First-principles data

cubic lutetium dihydride, N-on-H substitution, 1 out of 16 / DFT-r2SCAN (remark: doubtful) / mean density of states in a window of roughly ±0.4 eV centred on E_F 0.155 states/eV per atom
FeNi2 in I4/mmm, Mn substituting for Fe, 1 in 9 / DFT-r2SCAN / mean density of states in a window of roughly ±0.4 eV centred on E_F 0.707 states/eV per atom / spin polarisation near the Fermi level -57.63 % / M_tot per cell 37.6 Bohr magnetons / maximum atom-resolved spin moment 3.336 Bohr magnetons